Simulation summary

B2 VRu (Pm-3m), at 8 GPa | BLYP | DOS within ~0.2 eV of EF 1.839 states/eV per atom | Fermi-surface average of vF 2.863 10⁵ m/s
Cu6InSn (P-6m2) | LAK | DOS within ~0.2 eV of EF 0.296 states/eV per atom
Ge2SiC (No. 166), P = 2 GPa | r2SCAN+rVV10 | DOS within ~0.2 eV of EF 0.194 states/eV per atom
Ti2AuAg (Pmma) | r2SCAN | DOS within ~0.2 eV of EF 0.534 states/eV per atom
SmIr3B (No. 221), +0.75% (001) biaxial strain | r2SCAN | DOS within ~0.2 eV of EF 1.687 states/eV per atom | spin polarisation in the vicinity of the Fermi level 69.00 % | maximum site-projected spin moment 5.051 μ_B | E_strain 2.331 meV per atom | average in-plane stress (tensile positive) 3.268 GPa
Ba2Cu2AsSbF2 (No. 99), -2.4% (001) biaxial strain | PBEsol | DOS within ~0.2 eV of EF 0.396 states/eV per atom | average in-plane stress (tensile positive) -1.814 GPa
Pd2CuSn (No. 225), P = 4 GPa | HSE06 | DOS within ~0.2 eV of EF 0.300 states/eV per atom | Fermi-surface average of vF 11.64 10⁵ m/s
ScTiMn4 (No. 216), AFM ↑↑↓↓ | LDA | DOS within ~0.2 eV of EF 1.515 states/eV per atom | maximum site-projected spin moment 0.000 μ_B
YGa2 (No. 63), in the YSn2 lattice | r2SCAN | DOS within ~0.2 eV of EF 0.758 states/eV per atom
BaMgCu (No. 129), -2% (001) biaxial strain | r2SCAN | DOS within ~0.2 eV of EF 0.694 states/eV per atom | average in-plane stress (tensile positive) -0.887 GPa
Ni3Te4 (No. 166), P = 5 GPa | HISS | DOS within ~0.2 eV of EF 0.475 states/eV per atom
Pd3Co3Ni (I4mm) | PBEsol | DOS within ~0.2 eV of EF 0.943 states/eV per atom | spin polarisation in the vicinity of the Fermi level -62.93 % | maximum site-projected spin moment 1.913 μ_B
ZrNiZnSi2 (I-4m2) | r2SCAN+rVV10 | DOS within ~0.2 eV of EF 0.253 states/eV per atom
Fe2Ni (Immm), +1% biaxial strain in the (010) plane | PBEsol | DOS within ~0.2 eV of EF 0.817 states/eV per atom | Fermi-surface average of vF 3.126 10⁵ m/s | spin polarisation in the vicinity of the Fermi level -55.98 % | maximum site-projected spin moment 2.592 μ_B | E_strain 0.620 meV per atom | average in-plane stress (tensile positive) 0.991 GPa
WRu2Ga (P4/mmm) | vdW-DF3-opt1 | DOS within ~0.2 eV of EF 0.615 states/eV per atom | Fermi-surface average of vF 4.794 10⁵ m/s
BiGaAs2 (R3m) | HSE06 | DOS within ~0.2 eV of EF 0.198 states/eV per atom | Fermi-surface average of vF 5.514 10⁵ m/s
NbAlCo (P63/mmc), on the lattice of NbRuCo | r2SCAN+rVV10 | DOS within ~0.2 eV of EF 0.457 states/eV per atom | maximum site-projected spin moment 0.000 μ_B
La2Rh4FeBi3 (No. 115) | r2SCAN (remark: not the ground state) | DOS within ~0.2 eV of EF 0.626 states/eV per atom | spin polarisation in the vicinity of the Fermi level -33.23 % | isotropic shear modulus μ (Hill approximation) 23.59 GPa | Young's modulus E in the Hill approximation 65.95 GPa | C11 144.8 GPa | C12 63.64 GPa
MnRuBr6 (No. 12) | r2SCAN+rVV10 | DOS within ~0.2 eV of EF 0.332 states/eV per atom | spin polarisation in the vicinity of the Fermi level -9.61 % | maximum site-projected spin moment 4.417 μ_B
LaMnNP (No. 129), under biaxial strain of +3% in the (001) plane, other dimensions fixed | PBEsol | DOS within ~0.2 eV of EF 0.516 states/eV per atom | spin polarisation in the vicinity of the Fermi level -30.06 % | maximum site-projected spin moment 1.349 μ_B | magnetocrystalline anisotropy energy E_MCA (positive favors an easy axis) 0.102 meV per atom | K_MCA (> 0 for an easy axis) 1.061 MJ/m³ | μ_orb of the most magnetic element 0.011 μ_B
UV2 (No. 191) | r2SCAN | DOS within ~0.2 eV of EF 2.154 states/eV per atom | Fermi-surface average of vF 1.954 10⁵ m/s
V2Au (No. 12), +0.5% (100) biaxial strain | PBEsol | DOS within ~0.2 eV of EF 0.988 states/eV per atom | E_strain 0.538 meV per atom | average in-plane stress (tensile positive) 1.240 GPa
SbRuO3 (No. 221) | BEEF-vdW (remark: doubtful) | DOS within ~0.2 eV of EF 0.777 states/eV per atom | spin polarisation in the vicinity of the Fermi level -48.03 % | maximum site-projected spin moment 0.803 μ_B
LaCuPb (P63mc) | HSE06 | DOS within ~0.2 eV of EF 0.141 states/eV per atom